Computed values

compound  system  functional  remark  result
bare TiN(100)  Mo(CO)6 adsorbed on a full inhibitor layer of acetylacetone (enol) (bound by Hacac → C5H7O2* + ½ H2; 3.4 per nm²), 1.78 nm² cell  transition-state theory on optB88-vdW//r2SCAN+rVV10  not checked against measurements; its electronic state is in doubt; with estimated vibrations  log10 of the rate constant of molecular desorption in s⁻¹ (150 °C) 11.8; log10 of the rate constant of molecular desorption in s⁻¹ (250 °C) 12.7
hydroxylated monoclinic HfO2(-111), with 2.3 terminal OH and 2.3 bridging OH per nm²  tetrakis(dimethylamido)hafnium adsorbed on a full inhibitor layer of (dimethylamino)trimethylsilane (bound by SiMe3(NMe2) + H* → SiC3H9* + C2H7N; 3.1 per nm²), less one molecule per cell,, 1.31 nm² cell  transition-state theory on HSE06-D3(BJ)//r2SCAN+rVV10  not checked against measurements; the reference layer relaxed to a lower form; with estimated vibrations  log10 of the rate constant of molecular desorption in s⁻¹ (150 °C) 10.4; log10 of the rate constant of molecular desorption in s⁻¹ (250 °C) 12.1
clean (0001) surface of ruthenium  H2 adsorbed on a full inhibitor layer of 1-hexyne (bound by BuCCH → C6H9* + ½ H2; 6.3 per nm²), in-plane cell area 1.57 nm²  transition-state theory on optB88-vdW//r2SCAN+rVV10  r2SCAN+rVV10 missed its lab check on layers' densities and losses  log10 of the rate constant of molecular desorption in s⁻¹ (150 °C) 11.9; log10 of the rate constant of molecular desorption in s⁻¹ (250 °C) 11.8; log10 of the rate constant of molecular desorption in s⁻¹ (350 °C) 11.8; log10 of the rate constant of molecular desorption in s⁻¹ (450 °C) 11.7
clean (110) surface of tungsten  HfI4 adsorbed on a full inhibitor layer of butanethiol (bound by BuSH → C4H9S* + ½ H2; 6.1 per nm²), in-plane cell area 1.48 nm²  transition-state theory on optB88-vdW//r2SCAN+rVV10  not checked against measurements; with estimated vibrations  log10 of the rate constant of molecular desorption in s⁻¹ (150 °C) 12.2
amorphous SiO2 with 4.1 OH per nm²  trihydrido(trimethylamine)aluminium adsorbed on a full inhibitor layer of (dimethylamino)trimethylsilane (bound by SiMe3(NMe2) + H* → SiC3H9* + C2H7N; 2.8 per nm²), 1.45 nm² cell  transition-state theory on optB88-vdW//r2SCAN+rVV10  not checked against measurements; one patch of a glass that a learned potential made; the slab has a lower form; with estimated vibrations  log10 of the rate constant of molecular desorption in s⁻¹ (150 °C) 10.5; log10 of the rate constant of molecular desorption in s⁻¹ (250 °C) 11.7; log10 of the rate constant of molecular desorption in s⁻¹ (350 °C) 12.4
clean (0001) surface of cobalt  bis(ethylcyclopentadienyl)ruthenium adsorbed on a full inhibitor layer of butanal (bound by butanal → C4H7O* + ½ H2; 6.1 per nm²), less one molecule per cell,, in-plane cell area 1.47 nm²  transition-state theory on r2SCAN+rVV10  not checked against measurements; the reference layer relaxed to a lower form; with estimated vibrations  log10 of the rate constant of molecular desorption in s⁻¹ (150 °C) 12.7
clean (110) surface of copper  tricarbonyl(trimethylenemethane)ruthenium adsorbed on a full inhibitor layer of (dimethylamino)trimethylsilane (bound by SiMe3(NMe2) → SiC5H14N* + ½ H2; 1.9 per nm²), in-plane cell area 1.08 nm²  transition-state theory on rev-vdW-DF2//r2SCAN+rVV10  not checked against measurements; with estimated vibrations  log10 of the rate constant of molecular desorption in s⁻¹ (150 °C) 12.4
amorphous Si3N4, surface groups: 4.3 NH2/nm² + 4.3 NH/nm²  tricarbonyl(trimethylenemethane)ruthenium adsorbed on a full inhibitor layer of pinacolborane (bound by HBpin + H* → BC6H12O2* + H2; 1.7 per nm²), in-plane cell area 1.16 nm²  transition-state theory on optB88-vdW//r2SCAN+rVV10  not checked against measurements; one patch of a glass that a learned potential made; the slab has a lower form; with estimated vibrations  log10 of the rate constant of molecular desorption in s⁻¹ (150 °C) 9.8; log10 of the rate constant of molecular desorption in s⁻¹ (250 °C) 11.3; log10 of the rate constant of molecular desorption in s⁻¹ (350 °C) 12.3
(0001)-oriented 4H-SiC whose topmost Si atoms each carry one chemisorbed H  MoCl5 adsorbed, in-plane cell area 0.98 nm²  transition-state theory on HSE06-D3(BJ)//r2SCAN+rVV10  not checked against measurements; on the hexagonally stacked one of this polytype's two terraces  log10 of the rate constant of molecular desorption in s⁻¹ (150 °C) 11.1; log10 of the rate constant of molecular desorption in s⁻¹ (250 °C) 12.2; log10 of the rate constant of molecular desorption in s⁻¹ (350 °C) 12.9
bare Rh(111)  bis(ethylcyclopentadienyl)ruthenium adsorbed on a full inhibitor layer of butanethiol (bound by BuSH → C4H9S* + ½ H2; 7.0 per nm²), less one molecule per cell,, 0.99 nm² cell  transition-state theory on rev-vdW-DF2//r2SCAN+rVV10  not checked against measurements; its electronic state is in doubt; r2SCAN+rVV10's magnetism here may be an artefact; the reference layer relaxed to a lower form; with estimated vibrations  log10 of the rate constant of molecular desorption in s⁻¹ (150 °C) 12.1
clean (110) surface of molybdenum  tris(tert-butoxy)(hydroxy)silane adsorbed on a full inhibitor layer of (dimethylamino)trimethylsilane (bound by SiMe3(NMe2) → SiC5H14N* + ½ H2; 2.0 per nm²), in-plane cell area 1.54 nm²  transition-state theory on r2SCAN+rVV10  not checked against measurements; with estimated vibrations  log10 of the rate constant of molecular desorption in s⁻¹ (150 °C) 12.0
Si(100)-(2×1), with one H on each dimer atom, carrying the product of MoOCl4 → MoOCl3* + Cl* (opening one of the surface's Si-Si bonds)  H2 adsorbed, in-plane cell area 1.18 nm²  transition-state theory on rev-vdW-DF2//r2SCAN+rVV10  not checked against measurements; the precursor's own reaction is doubtful  log10 of the rate constant of molecular desorption in s⁻¹ (250 °C) 13.0; log10 of the rate constant of molecular desorption in s⁻¹ (350 °C) 12.9; log10 of the rate constant of molecular desorption in s⁻¹ (450 °C) 12.9
amorphous TiO2 with 4.1 OH per nm²  HfCl4 adsorbed on a full inhibitor layer of trimethoxy(propyl)silane (bound by Si(nPr)(OMe)3 + H* → SiC5H13O2* + CH4O; 2.0 per nm²), 1.46 nm² cell  transition-state theory on HSE06-D3(BJ)//r2SCAN+rVV10  not checked against measurements; it binds more strongly between the inhibitors; one patch of a glass that a learned potential made; with estimated vibrations  log10 of the rate constant of molecular desorption in s⁻¹ (150 °C) 0.2; log10 of the rate constant of molecular desorption in s⁻¹ (250 °C) 3.6; log10 of the rate constant of molecular desorption in s⁻¹ (350 °C) 5.9
amorphous Al2O3 with 7.2 OH per nm²  WOCl4 adsorbed on a full inhibitor layer of (dimethylamino)trimethylsilane (bound by SiMe3(NMe2) + H* → SiC3H9* + C2H7N; 2.7 per nm²), 1.11 nm² cell  transition-state theory on rev-vdW-DF2//r2SCAN+rVV10  not checked against measurements; one patch of a glass that a learned potential made; the slab has a lower form; with estimated vibrations  log10 of the rate constant of molecular desorption in s⁻¹ (250 °C) 12.6
hydroxylated (0001) face of hexagonal La2O3 at an areal OH density of 10.0 nm⁻²  MoCl5 adsorbed on a full inhibitor layer of butanethiol (bound by BuSH + OH* → C4H9S* + H2O; 5.8 per nm²), in-plane cell area 1.20 nm²  transition-state theory on optB88-vdW//r2SCAN+rVV10  not checked against measurements; the slab has a lower form; the surface has many forms, and lower ones may exist; with estimated vibrations  log10 of the rate constant of molecular desorption in s⁻¹ (250 °C) 11.6; log10 of the rate constant of molecular desorption in s⁻¹ (400 °C) 12.7
amorphous WO3 with 4.1 OH per nm² (a model of tungsten's native oxide)  tricarbonyl(trimethylenemethane)ruthenium adsorbed on a full inhibitor layer of 3-hexyne (bound by hexyne + H* → C6H11*; 2.7 per nm²), 1.46 nm² cell  transition-state theory on rev-vdW-DF2//r2SCAN+rVV10  not checked against measurements; one patch of a glass that a learned potential made; with estimated vibrations  log10 of the rate constant of molecular desorption in s⁻¹ (150 °C) 12.0
Ge(100)-(2×1):H with one H per dimer atom  SiCl4 adsorbed, in-plane cell area 1.28 nm²  transition-state theory on HSE06-D3(BJ)//r2SCAN+rVV10  not checked against measurements  log10 of the rate constant of molecular desorption in s⁻¹ (150 °C) 11.0; log10 of the rate constant of molecular desorption in s⁻¹ (250 °C) 11.9; log10 of the rate constant of molecular desorption in s⁻¹ (350 °C) 12.5; log10 of the rate constant of molecular desorption in s⁻¹ (450 °C) 12.9
GaN(0001) with 3/4 ML OH and 1/4 ML H2O on the top-layer Ga atoms  Mo(CO)6 adsorbed, in-plane cell area 1.05 nm²  transition-state theory on r2SCAN+rVV10  not checked against measurements; the polar slab has an unscreened field; the slab has a lower form  log10 of the rate constant of molecular desorption in s⁻¹ (150 °C) 12.7
H-covered Si0.5Ge0.5(100)-(2×1) in which both atoms of every dimer carry one H each  (tert-butyl)phosphine adsorbed, in-plane cell area 1.22 nm²  transition-state theory on ωB97M-V//r2SCAN+rVV10  not checked against measurements; one random arrangement of the alloy  log10 of the rate constant of molecular desorption in s⁻¹ (150 °C) 12.0; log10 of the rate constant of molecular desorption in s⁻¹ (250 °C) 12.8
OH-covered wurtzite CoO(0001) (5.7 bridging OH/nm²) as a model for the native oxide on Co  tetrakis(dimethylamido)hafnium adsorbed on a full inhibitor layer of 3-hexyne (bound by hexyne + H* → C6H11*; 2.8 per nm²), in-plane cell area 1.40 nm²  transition-state theory on optB88-vdW//r2SCAN+rVV10  not checked against measurements; this method nearly closes the oxide's gap; with estimated vibrations  log10 of the rate constant of molecular desorption in s⁻¹ (150 °C) 10.8; log10 of the rate constant of molecular desorption in s⁻¹ (250 °C) 12.4
hydroxylated monoclinic ZrO2(-111), with 4.5 bridging OH per nm², carrying the product of O-H* + Ru(EtCp)(NC4H4) → O-Ru(EtCp)* + pyrrole  H2 adsorbed, 1.33 nm² cell  transition-state theory on HSE06-D3(BJ)//r2SCAN+rVV10  not checked against measurements; the precursor's own reaction is doubtful  log10 of the rate constant of molecular desorption in s⁻¹ (150 °C) 12.9